Relaxed structures from a DFT study of these cases:
- an O vacancy with added 2 H near the interface of orthorhombic Hf0.5Zr0.5O2(100) on amorphous Al2O3
- an O vacancy near the interface of orthorhombic Hf0.5Zr0.5O2(100) on amorphous Al2O3

They can include metastable forms and reference structures, such as a clean host or a free molecule. Learned potentials proposed many of the starting structures, and made any amorphous part.

A periodic cell (Al54H2Hf25O180Zr25, charge +2), relaxed in r2SCAN:
286
Lattice="11.3069 0 0 0.0483 11.343 0 0 0 24.4208" pbc="T T T"
O 6.198 1.585 0.094
O 7.099 3.962 0.068
O 3.619 8.186 0.107
O 7.503 8.707 0.11
O 4.483 10.77 0.086
O 1.397 3.407 0.18
O 4.683 4.477 0.214
O 8.613 6.131 0.155
O 10.068 10.093 0.372
O 8.939 2.176 0.459
O 11.12 6.457 0.514
O 1.798 10.988 0.529
Zr 6.415 11.085 0.926
Zr 4.133 6.385 1.041
Zr 1.902 1.641 1.144
Zr 8.856 4.269 1.142
Zr 11.085 8.331 1.22
Hf 1.066 5.071 1.413
Hf 9.857 0.626 1.537
Hf 5.532 3.038 1.452
Hf 7.533 7.226 1.496
Hf 3.238 9.734 1.452
O 3.778 1.818 1.812
O 8.159 10.948 1.964
O 10.638 4.033 2.065
O 1.533 8.598 2.061
O 5.911 6.183 2.228
O 9.427 7.93 2.416
O 0.393 1.145 2.499
O 2.781 5.646 2.525
O 5.072 10.217 2.47
O 7.295 3.419 2.569
O 6.057 1.216 2.699
O 3.849 8.004 2.732
O 1.615 3.4 2.789
O 8.354 5.681 2.794
O 10.565 10.278 2.845
O 0.355 6.403 3.106
O 7.079 8.545 3.112
O 2.626 10.947 3.12
O 9.371 1.767 3.209
O 4.861 3.942 3.216
Zr 4.333 0.653 3.707
Zr 8.788 9.673 3.693
Zr 11.124 2.904 3.774
Zr 2.094 7.436 3.776
Zr 6.57 5.139 3.853
Hf 7.535 1.857 4.063
Hf 3.053 4.095 4.102
Hf 9.859 6.387 4.066
Hf 5.306 8.666 4.076
Hf 0.786 10.91 4.084
O 3.15 2.03 4.629
O 0.919 8.87 4.644
O 7.691 11.124 4.626
O 9.973 4.352 4.664
O 5.421 6.624 4.705
O 0.125 1.288 5.136
O 2.389 5.833 5.131
O 9.19 8.11 5.096
O 4.667 10.401 5.126
O 6.914 3.547 5.198
O 5.775 1.321 5.364
O 1.278 3.565 5.408
O 8.063 5.853 5.396
O 3.527 8.14 5.382
O 10.334 10.388 5.419
O 8.818 2.039 5.831
O 4.319 4.303 5.848
O 11.099 6.58 5.821
O 6.592 8.859 5.825
O 2.06 11.089 5.845
Zr 1.93 1.8 6.392
Zr 8.717 4.101 6.404
Zr 4.202 6.378 6.395
Zr 10.983 8.646 6.377
Zr 6.485 10.918 6.37
Hf 9.964 0.633 6.704
Hf 5.473 2.89 6.73
Hf 0.94 5.158 6.709
Hf 7.734 7.437 6.715
Hf 3.241 9.71 6.729
O 3.768 1.723 7.298
O 10.55 4.006 7.31
O 6.05 6.283 7.281
O 1.515 8.589 7.296
O 8.301 10.825 7.301
O 2.7 5.675 7.717
O 0.43 1.125 7.752
O 7.233 3.428 7.789
O 9.494 7.969 7.777
O 5.027 10.214 7.811
O 6.135 1.163 8.023
O 1.586 3.401 8.045
O 8.418 5.687 8.022
O 3.889 7.964 8.01
O 10.639 10.212 8.017
O 9.37 1.779 8.489
O 4.872 4.003 8.498
O 0.339 6.296 8.475
O 7.141 8.53 8.511
O 2.664 10.805 8.52
Zr 4.373 0.597 9.025
Zr 11.072 2.897 9.031
Zr 6.578 5.188 9.025
Zr 2.09 7.404 8.984
Zr 8.839 9.737 9.041
Hf 3.062 4.029 9.34
Hf 9.845 6.419 9.347
Hf 0.794 10.842 9.282
Hf 7.56 1.895 9.39
Hf 5.34 8.608 9.402
O 3.167 1.987 9.913
O 5.342 6.575 9.892
O 0.874 8.806 9.925
O 10.043 4.405 10.026
O 7.691 11.178 9.957
O 2.406 5.747 10.239
O 0.133 1.217 10.319
O 6.966 3.615 10.391
O 9.237 8.148 10.448
O 4.706 10.362 10.538
O 8.017 5.925 10.593
O 10.318 10.443 10.642
O 5.722 1.374 10.699
O 1.272 3.5 10.713
O 3.455 8.104 10.66
O 6.664 8.85 11.146
O 8.85 2.079 11.151
O 4.313 4.251 11.248
O 11.034 6.643 11.245
O 2.012 10.924 11.203
Zr 1.877 1.594 11.496
Zr 4.008 6.295 11.612
Zr 11.023 8.745 11.624
Zr 8.596 4.2 11.67
Zr 6.54 10.91 11.682
Hf 0.739 5.054 11.897
Hf 7.87 7.435 11.981
Hf 10.022 0.725 12.055
Hf 3.325 9.607 12.082
Hf 5.338 2.759 12.209
O 5.87 6.706 12.503
O 8.46 10.771 12.627
O 3.427 1.93 12.737
O 10.408 4.117 12.695
O 2.269 6.005 12.704
O 1.409 8.619 12.831
O 0.412 1.634 12.922
O 7.101 3.422 13.012
O 6.136 0.928 13.2
O 8.318 5.782 13.174
O 9.513 8.186 13.22
O 5.209 9.838 13.22
O 10.918 10.384 13.294
O 3.767 7.784 13.35
H 5.956 5.898 13.709
Al 5.548 8.088 13.692
H 7.225 8.236 13.719
O 1.362 3.896 13.838
O 9.462 1.929 13.875
O 2.857 10.47 13.9
Al 10.988 2.959 13.962
Al 9.261 9.893 14.013
Al 2.855 2.873 14.137
O 4.38 3.762 14.102
Al 2.083 7.186 14.063
Al 1.187 9.931 14.255
Al 7.963 2.68 14.351
O 0.289 6.394 14.496
O 6.008 5.774 14.74
Al 6.495 0.256 14.799
Al 10.167 7.394 14.785
Al 7.817 5.621 14.855
Al 4.205 9.975 15.018
Al 4.405 5.064 15.238
O 7.948 10.48 15.163
O 2.763 5.812 15.285
O 1.663 8.435 15.316
O 8.242 4.043 15.449
Al 0.994 4.964 15.403
O 5.32 8.456 15.415
O 7.085 1.731 15.472
O 2.279 2.18 15.548
O 10.22 9.062 15.457
O 10.882 3.812 15.617
O 0.822 11.005 15.678
O 8.913 6.65 15.759
O 5.151 11.28 15.783
Al 1.645 0.972 16.54
O 3.29 9.936 16.541
Al 9.475 3.871 16.742
Al 11.126 9.98 16.687
Al 8.278 10.243 16.916
O 4.422 4.851 16.974
Al 6.134 8.115 16.976
Al 2.288 8.622 16.984
Al 7.373 1.93 17.173
O 1.207 5.234 17.228
O 6.661 6.398 17.336
O 7.866 8.592 17.311
O 9.116 2.242 17.361
O 9.851 10.842 17.468
Al 4.384 11.018 17.486
Al 2.941 5.64 17.578
O 7.315 0.218 17.688
Al 8.587 6.871 17.703
O 2.829 0.681 17.831
O 0.456 1.359 17.803
O 6.473 3.197 17.795
O 3.171 7.358 17.777
Al 5.954 4.816 17.896
O 0.827 9.176 17.874
O 5.368 9.394 17.899
O 9.073 5.062 17.982
O 10.368 7.178 18.246
Al 10.104 1.1 18.358
Al 0.231 5.862 18.591
O 5.102 0.299 18.985
Al 1.674 1.099 19.181
Al 0.088 8.332 19.329
Al 6.933 0.096 19.416
O 3.155 5.345 19.359
O 1.26 6.991 19.479
Al 5.048 9.207 19.596
O 5.893 4.911 19.653
O 8.007 6.795 19.68
O 10.244 2.156 19.829
O 1.717 2.854 19.758
O 10.892 4.763 19.802
Al 3.099 7.246 19.807
O 3.266 9.197 19.847
O 8.878 0.21 19.892
O 5.038 7.468 19.86
Al 9.08 5.133 19.97
O 0.553 11.19 19.983
O 9.854 8.903 20.14
O 6.867 1.617 20.322
O 4.49 2.821 20.338
O 8.135 3.714 20.312
Al 3.095 3.87 20.283
Al 6.336 6.431 20.336
O 6.471 10.018 20.329
Al 4.471 1.067 20.431
Al 0.134 3.233 20.442
O 2.794 0.538 20.492
Al 6.304 3.364 20.502
Al 8.638 2.004 20.632
Al 2.087 10.239 20.744
Al 10.286 10.586 20.663
O 0.851 8.938 20.976
Al 8.922 7.707 21.142
O 9.32 6.003 21.568
O 3.057 7.177 21.805
O 5.028 0.292 21.949
O 2.551 4.301 21.959
O 7.749 8.705 22.035
O 0.25 2.785 22.147
O 6.432 6.239 22.073
Al 6.345 10.295 22.086
O 6.265 3.495 22.3
O 8.763 2.055 22.394
O 0.473 6.358 22.438
Al 0.283 8.117 22.417
O 2.795 10.11 22.418
O 10.294 10.582 22.407
O 5.308 8.897 22.535
Al 2.135 5.91 22.644
Al 3.607 8.567 22.801
Al 1.823 2.993 22.94
O 9.875 7.997 22.904
Al 3.666 0.151 23.095
Al 6.589 7.774 23.103
Al 10.06 6.01 23.296
O 2.75 1.603 23.398
Al 7.339 2.472 23.434
Al 10.202 2.48 23.411
Al 6.053 4.966 23.403
Al 8.848 9.592 23.405
O 7.447 10.884 23.367
O 10.028 4.232 23.776
O 0.818 8.95 23.834
Al 0.248 10.692 23.821
O 11.14 1.111 24.242
O 5.914 6.681 24.325
O 2.406 5.843 24.376

A periodic cell (Al54H2Hf25O180Zr25, charge +3, net moment 1 μB), relaxed in r2SCAN:
286
Lattice="11.3069 0 0 0.0483 11.343 0 0 0 24.4208" pbc="T T T"
O 7.13 4.018 0.029
O 6.208 1.625 0.083
O 3.638 8.177 0.107
O 7.559 8.675 0.102
O 4.484 10.793 0.098
O 1.403 3.403 0.182
O 4.675 4.51 0.201
O 8.768 6.151 0.218
O 10.068 10.117 0.36
O 8.968 2.172 0.487
O 11.042 6.459 0.464
O 1.788 10.97 0.531
Zr 6.425 11.118 0.924
Zr 1.909 1.625 1.134
Zr 4.148 6.395 1.057
Zr 8.869 4.21 1.169
Zr 11.071 8.466 1.279
Hf 5.522 3.05 1.449
Hf 9.867 0.633 1.532
Hf 1.089 5.031 1.46
Hf 7.529 7.24 1.529
Hf 3.258 9.733 1.452
O 3.784 1.835 1.805
O 8.173 10.944 1.968
O 10.651 4.037 2.077
O 1.546 8.593 2.058
O 5.904 6.194 2.243
O 9.442 7.914 2.421
O 0.399 1.135 2.502
O 7.297 3.409 2.549
O 2.809 5.63 2.531
O 5.091 10.211 2.47
O 6.061 1.221 2.686
O 3.853 8.002 2.73
O 1.622 3.4 2.792
O 8.351 5.672 2.791
O 10.607 10.219 2.811
O 0.364 6.388 3.079
O 7.096 8.538 3.11
O 2.64 10.948 3.109
O 9.382 1.761 3.212
O 4.874 3.939 3.217
Zr 4.348 0.646 3.709
Zr 8.803 9.673 3.706
Zr 11.135 2.887 3.797
Zr 2.103 7.424 3.784
Zr 6.576 5.132 3.867
Hf 7.543 1.845 4.065
Hf 3.072 4.081 4.119
Hf 9.869 6.368 4.07
Hf 5.311 8.661 4.085
Hf 0.809 10.903 4.089
O 3.162 2.019 4.63
O 0.929 8.862 4.635
O 7.695 11.115 4.619
O 9.988 4.34 4.665
O 5.434 6.621 4.706
O 0.137 1.276 5.138
O 2.397 5.82 5.125
O 9.199 8.099 5.089
O 4.672 10.394 5.125
O 6.926 3.533 5.188
O 5.785 1.308 5.361
O 1.292 3.549 5.412
O 8.08 5.839 5.392
O 3.536 8.131 5.373
O 10.335 10.383 5.395
O 8.83 2.026 5.827
O 4.336 4.293 5.844
O 11.116 6.573 5.805
O 6.605 8.853 5.816
O 2.067 11.076 5.836
Zr 1.94 1.786 6.406
Zr 8.724 4.086 6.414
Zr 4.208 6.369 6.4
Zr 10.987 8.639 6.374
Zr 6.49 10.907 6.379
Hf 9.972 0.623 6.711
Hf 5.481 2.873 6.736
Hf 0.943 5.145 6.713
Hf 7.743 7.426 6.713
Hf 3.252 9.699 6.731
O 3.774 1.711 7.307
O 10.557 3.991 7.317
O 6.062 6.271 7.266
O 1.52 8.579 7.285
O 8.31 10.818 7.296
O 2.704 5.663 7.703
O 0.44 1.112 7.754
O 7.239 3.411 7.778
O 9.505 7.96 7.767
O 5.037 10.198 7.807
O 6.139 1.145 8.027
O 1.591 3.384 8.048
O 8.429 5.673 8.015
O 3.891 7.955 7.993
O 10.651 10.206 8.011
O 9.376 1.762 8.492
O 4.877 3.982 8.491
O 0.345 6.291 8.46
O 7.153 8.515 8.502
O 2.673 10.789 8.514
Zr 4.383 0.57 9.042
Zr 11.085 2.875 9.045
Zr 6.58 5.179 9.019
Zr 2.092 7.395 8.966
Zr 8.85 9.735 9.041
Hf 3.073 3.982 9.343
Hf 9.855 6.414 9.341
Hf 0.809 10.826 9.293
Hf 7.563 1.87 9.4
Hf 5.352 8.573 9.398
O 5.309 6.545 9.849
O 3.173 1.953 9.935
O 0.88 8.792 9.917
O 7.692 11.151 9.971
O 10.088 4.407 10.05
O 2.391 5.715 10.213
O 0.147 1.196 10.326
O 6.985 3.608 10.364
O 9.264 8.154 10.435
O 4.722 10.323 10.537
O 8.039 5.928 10.574
O 3.444 8.073 10.649
O 10.332 10.433 10.65
O 5.728 1.349 10.71
O 1.28 3.465 10.72
O 8.859 2.074 11.144
O 6.669 8.796 11.133
O 4.306 4.223 11.234
O 11.02 6.642 11.246
O 2.05 10.899 11.214
Zr 1.878 1.557 11.533
Zr 3.91 6.25 11.578
Zr 11.058 8.74 11.636
Zr 8.582 4.194 11.662
Zr 6.528 10.856 11.711
Hf 0.68 5.012 11.878
Hf 7.936 7.458 11.955
Hf 10.01 0.713 12.06
Hf 3.376 9.553 12.112
Hf 5.306 2.718 12.226
O 5.921 6.59 12.347
O 8.463 10.743 12.632
O 10.368 4.114 12.712
O 2.195 5.988 12.681
O 3.41 1.951 12.781
O 1.452 8.602 12.829
O 0.381 1.628 12.927
H 6.162 5.805 12.87
O 7.067 3.415 12.992
O 6.105 0.885 13.207
O 8.252 5.775 13.152
O 9.526 8.184 13.232
O 5.224 9.719 13.225
O 3.812 7.639 13.344
O 10.938 10.367 13.297
H 7.206 8.126 13.71
O 1.327 3.895 13.845
O 9.423 1.943 13.883
Al 5.563 7.804 13.874
O 2.889 10.451 13.897
Al 10.959 2.955 13.975
Al 9.278 9.894 14.031
O 4.393 3.826 14.09
Al 2.063 7.153 14.072
Al 2.861 2.938 14.166
Al 1.216 9.928 14.262
Al 7.934 2.727 14.36
O 0.268 6.402 14.522
Al 6.508 0.265 14.818
Al 7.688 5.711 14.842
O 5.922 6.055 14.754
Al 10.151 7.397 14.818
Al 4.249 9.967 15.014
Al 4.443 5.165 15.204
O 7.964 10.497 15.171
O 2.74 5.809 15.284
O 1.673 8.433 15.308
O 8.142 4.117 15.44
Al 0.963 4.961 15.414
O 7.057 1.764 15.473
O 5.308 8.5 15.479
O 10.216 9.072 15.478
O 2.285 2.219 15.566
O 10.825 3.837 15.61
O 0.834 11.017 15.673
O 8.861 6.673 15.753
O 5.163 11.29 15.793
Al 1.66 0.988 16.536
O 3.289 9.952 16.527
Al 9.405 3.927 16.711
Al 11.131 10.004 16.692
O 4.428 4.874 16.945
Al 8.281 10.262 16.927
Al 6.123 8.133 17.022
Al 2.293 8.636 16.976
Al 7.342 1.949 17.179
O 1.193 5.227 17.23
O 9.089 2.284 17.328
O 7.858 8.62 17.336
O 6.651 6.429 17.395
Al 2.934 5.637 17.549
O 9.855 10.877 17.471
Al 4.379 11.025 17.486
O 7.317 0.239 17.695
Al 8.564 6.892 17.707
O 2.824 0.683 17.838
O 0.464 1.385 17.791
O 6.452 3.203 17.848
O 3.15 7.359 17.78
Al 5.936 4.834 17.896
O 0.825 9.182 17.87
O 5.348 9.413 17.928
O 9.026 5.081 17.986
O 10.359 7.175 18.24
Al 10.105 1.158 18.298
Al 0.225 5.86 18.592
O 5.096 0.323 18.98
Al 1.671 1.1 19.183
O 3.139 5.344 19.343
Al 0.08 8.335 19.32
Al 6.917 0.099 19.423
O 1.242 6.989 19.495
Al 5.019 9.215 19.615
O 5.874 4.931 19.658
O 7.995 6.816 19.692
O 10.216 2.14 19.814
O 1.7 2.852 19.767
O 10.868 4.753 19.788
Al 3.083 7.241 19.789
O 8.825 0.199 19.937
Al 9.054 5.127 19.943
O 5.012 7.477 19.874
O 3.243 9.195 19.862
O 0.55 11.194 19.986
O 9.848 8.913 20.122
O 6.832 1.618 20.343
O 4.469 2.83 20.33
O 8.118 3.704 20.308
Al 3.076 3.877 20.277
Al 6.322 6.449 20.331
O 6.437 10.028 20.34
Al 4.47 1.077 20.431
Al 0.108 3.222 20.425
O 2.792 0.539 20.503
Al 6.281 3.37 20.462
Al 8.61 1.988 20.631
Al 10.268 10.599 20.646
Al 2.07 10.245 20.747
O 0.843 8.937 20.983
Al 8.914 7.717 21.126
O 9.302 5.992 21.551
O 3.047 7.168 21.826
O 5.02 0.303 21.961
O 2.54 4.3 21.972
O 7.739 8.727 22.023
O 0.23 2.777 22.135
O 6.417 6.267 22.074
Al 6.336 10.308 22.091
O 6.224 3.526 22.274
O 8.733 2.059 22.402
Al 0.271 8.119 22.412
O 2.774 10.106 22.435
O 10.296 10.586 22.399
O 0.465 6.351 22.451
O 5.302 8.911 22.56
Al 2.13 5.903 22.659
Al 3.601 8.565 22.796
Al 1.803 2.981 22.931
O 9.861 7.997 22.852
Al 3.658 0.15 23.092
Al 6.595 7.795 23.103
Al 10.072 5.972 23.221
O 2.731 1.593 23.405
Al 7.289 2.52 23.376
Al 10.189 2.468 23.398
Al 6.038 4.989 23.378
Al 8.847 9.588 23.382
O 7.433 10.876 23.392
O 10.018 4.215 23.766
Al 0.255 10.7 23.792
O 0.785 8.929 23.855
O 11.149 1.112 24.231
O 2.336 5.879 24.415
O 5.987 6.681 24.352

A periodic cell (Al54H2Hf25O180Zr25, charge +4), relaxed in r2SCAN:
286
Lattice="11.3069 0 0 0.0483 11.343 0 0 0 24.4208" pbc="T T T"
O 7.094 4 0.047
O 6.181 1.613 0.083
O 3.613 8.176 0.109
O 7.568 8.662 0.082
O 4.478 10.775 0.094
O 1.382 3.407 0.167
O 4.667 4.503 0.196
O 8.682 6.125 0.188
O 10.073 10.09 0.37
O 8.92 2.167 0.462
O 11.121 6.464 0.462
O 1.792 10.976 0.515
Zr 6.399 11.127 0.961
Zr 1.893 1.64 1.138
Zr 4.139 6.409 1.068
Zr 8.849 4.223 1.175
Zr 11.076 8.388 1.272
Hf 1.069 5.046 1.439
Hf 9.854 0.623 1.541
Hf 5.507 3.042 1.462
Hf 7.537 7.234 1.52
Hf 3.246 9.739 1.461
O 3.77 1.831 1.8
O 8.159 10.941 1.96
O 10.638 4.042 2.066
O 1.54 8.606 2.06
O 5.903 6.193 2.227
O 9.426 7.916 2.416
O 0.39 1.136 2.498
O 2.784 5.642 2.52
O 5.078 10.222 2.475
O 7.284 3.414 2.556
O 6.048 1.225 2.688
O 3.851 8.004 2.726
O 1.611 3.4 2.784
O 8.345 5.675 2.788
O 10.575 10.246 2.829
O 0.348 6.414 3.069
O 7.081 8.545 3.1
O 2.628 10.952 3.11
O 9.368 1.774 3.197
O 4.857 3.952 3.209
Zr 4.331 0.648 3.725
Zr 8.791 9.671 3.714
Zr 11.128 2.891 3.793
Zr 2.096 7.433 3.787
Zr 6.569 5.131 3.871
Hf 7.538 1.849 4.075
Hf 3.054 4.088 4.116
Hf 9.862 6.372 4.077
Hf 5.309 8.665 4.088
Hf 0.791 10.905 4.092
O 3.152 2.028 4.627
O 0.92 8.866 4.635
O 7.689 11.123 4.615
O 9.979 4.344 4.659
O 5.426 6.622 4.693
O 0.124 1.281 5.136
O 2.386 5.827 5.12
O 9.191 8.101 5.09
O 4.665 10.398 5.127
O 6.915 3.539 5.189
O 5.777 1.313 5.362
O 1.282 3.555 5.407
O 8.07 5.842 5.39
O 3.531 8.134 5.373
O 10.331 10.383 5.409
O 8.822 2.031 5.822
O 4.326 4.299 5.837
O 11.109 6.575 5.801
O 6.601 8.856 5.811
O 2.062 11.084 5.835
Zr 1.93 1.79 6.407
Zr 8.717 4.091 6.417
Zr 4.199 6.372 6.401
Zr 10.982 8.642 6.381
Zr 6.483 10.913 6.383
Hf 9.965 0.627 6.714
Hf 5.47 2.88 6.738
Hf 0.936 5.148 6.715
Hf 7.737 7.431 6.716
Hf 3.244 9.705 6.733
O 3.766 1.716 7.304
O 10.55 3.997 7.314
O 6.054 6.276 7.26
O 1.515 8.585 7.285
O 8.303 10.823 7.297
O 2.7 5.667 7.704
O 0.434 1.117 7.754
O 7.232 3.416 7.778
O 9.499 7.963 7.767
O 5.032 10.202 7.807
O 6.132 1.15 8.026
O 1.583 3.39 8.046
O 8.422 5.679 8.013
O 3.885 7.96 7.994
O 10.644 10.211 8.018
O 9.37 1.769 8.49
O 4.87 3.989 8.488
O 0.341 6.298 8.457
O 7.149 8.52 8.502
O 2.669 10.793 8.515
Zr 4.376 0.575 9.042
Zr 11.08 2.879 9.045
Zr 6.574 5.183 9.019
Zr 2.088 7.401 8.968
Zr 8.845 9.739 9.044
Hf 3.066 3.99 9.342
Hf 9.851 6.418 9.339
Hf 0.805 10.832 9.295
Hf 7.557 1.875 9.399
Hf 5.348 8.579 9.398
O 5.306 6.551 9.848
O 3.168 1.96 9.932
O 0.882 8.799 9.919
O 10.082 4.412 10.044
O 7.694 11.158 9.974
O 2.383 5.723 10.219
O 0.145 1.202 10.327
O 6.975 3.613 10.369
O 9.265 8.159 10.436
O 4.721 10.329 10.54
O 8.036 5.934 10.573
O 5.727 1.351 10.707
O 1.278 3.471 10.719
O 3.444 8.079 10.653
O 10.333 10.438 10.656
O 8.858 2.081 11.144
O 6.668 8.802 11.135
O 4.304 4.233 11.224
O 11.023 6.649 11.244
O 2.05 10.906 11.219
Zr 1.877 1.565 11.533
Zr 3.912 6.256 11.579
Zr 11.061 8.745 11.636
Zr 8.586 4.199 11.658
Zr 6.53 10.864 11.71
Hf 0.688 5.024 11.874
Hf 7.939 7.466 11.951
Hf 10.008 0.719 12.058
Hf 3.378 9.563 12.109
Hf 5.313 2.732 12.207
O 5.925 6.594 12.348
O 8.464 10.746 12.636
O 10.377 4.124 12.706
O 2.204 5.987 12.694
O 3.418 1.961 12.77
O 1.457 8.608 12.831
O 0.379 1.633 12.929
H 6.169 5.803 12.857
O 7.065 3.431 12.99
O 8.266 5.784 13.148
O 6.119 0.898 13.208
O 9.532 8.191 13.239
O 5.23 9.728 13.234
O 10.942 10.373 13.306
O 3.817 7.646 13.353
H 7.213 8.131 13.711
O 9.416 1.957 13.884
O 1.335 3.893 13.858
Al 5.571 7.808 13.874
O 2.896 10.458 13.901
Al 10.955 2.964 13.966
Al 9.283 9.901 14.031
O 4.401 3.847 14.072
Al 2.07 7.161 14.072
Al 2.878 2.947 14.156
Al 1.224 9.935 14.254
Al 7.92 2.731 14.357
O 0.278 6.409 14.527
Al 6.516 0.271 14.815
Al 7.695 5.721 14.829
O 5.934 6.069 14.76
Al 10.159 7.404 14.817
Al 4.264 9.968 15.004
Al 4.459 5.172 15.196
O 7.977 10.514 15.181
O 2.753 5.816 15.309
O 1.672 8.44 15.309
O 8.125 4.126 15.438
Al 0.967 4.963 15.408
O 7.046 1.774 15.485
O 5.324 8.504 15.482
O 10.21 9.079 15.494
O 2.35 2.218 15.57
O 10.823 3.849 15.602
O 0.852 11.019 15.677
O 8.875 6.667 15.759
O 5.181 11.281 15.803
Al 1.712 0.981 16.517
O 3.307 9.941 16.528
Al 9.4 3.95 16.684
Al 11.146 10.007 16.69
O 4.456 4.868 16.939
Al 8.304 10.269 16.929
Al 6.146 8.135 17.015
Al 2.299 8.631 16.97
Al 7.354 1.945 17.184
O 1.199 5.213 17.229
O 9.102 2.299 17.287
O 7.879 8.626 17.345
O 6.667 6.435 17.408
Al 2.946 5.627 17.517
O 9.88 10.896 17.487
Al 4.405 11.003 17.484
O 7.344 0.241 17.722
Al 8.575 6.889 17.697
O 2.856 0.666 17.84
O 0.516 1.405 17.767
O 3.143 7.351 17.788
O 6.484 3.2 17.895
Al 5.954 4.837 17.899
O 0.83 9.171 17.869
O 5.363 9.4 17.938
O 9.016 5.071 17.991
Al 10.157 1.203 18.212
O 10.37 7.149 18.252
Al 0.243 5.836 18.594
O 5.109 0.287 19.002
Al 1.69 1.085 19.177
O 3.144 5.328 19.323
Al 0.087 8.323 19.309
Al 6.945 0.078 19.45
O 1.25 6.972 19.507
Al 5.016 9.202 19.623
O 5.886 4.926 19.663
O 8.011 6.802 19.703
O 10.194 2.098 19.777
O 1.693 2.832 19.764
O 10.869 4.724 19.78
Al 3.097 7.223 19.783
Al 9.069 5.126 19.929
O 5.019 7.466 19.881
O 3.243 9.182 19.855
O 8.772 0.144 20.044
O 0.555 11.186 19.981
O 9.865 8.898 20.124
O 6.824 1.62 20.336
O 4.468 2.823 20.331
O 8.136 3.695 20.322
Al 3.067 3.865 20.262
Al 6.333 6.444 20.334
Al 4.476 1.069 20.443
Al 0.093 3.182 20.413
O 6.42 10.019 20.374
O 2.8 0.527 20.5
Al 6.274 3.359 20.456
Al 8.604 1.94 20.64
Al 10.268 10.593 20.649
Al 2.078 10.237 20.743
O 0.851 8.924 20.968
Al 8.922 7.707 21.114
O 9.33 5.98 21.56
O 3.055 7.161 21.813
O 2.525 4.288 21.95
O 5.009 0.31 21.98
O 7.759 8.713 22.013
O 0.211 2.757 22.124
O 6.457 6.255 22.075
Al 6.311 10.326 22.125
O 6.258 3.519 22.271
O 8.738 2.056 22.398
O 0.46 6.347 22.438
Al 0.275 8.117 22.403
O 2.779 10.091 22.427
O 10.316 10.565 22.404
Al 2.134 5.893 22.633
O 5.312 8.899 22.567
Al 3.607 8.553 22.799
Al 1.787 2.976 22.92
O 9.865 7.987 22.872
Al 3.636 0.145 23.107
Al 6.609 7.784 23.104
Al 10.067 5.979 23.285
O 2.716 1.593 23.398
Al 7.316 2.495 23.423
Al 10.184 2.467 23.407
Al 6.042 4.987 23.383
Al 8.856 9.595 23.397
O 7.437 10.871 23.401
O 10.015 4.213 23.777
O 0.79 8.929 23.841
Al 0.251 10.695 23.813
O 11.126 1.109 24.244
O 5.943 6.68 24.332
O 2.382 5.84 24.381
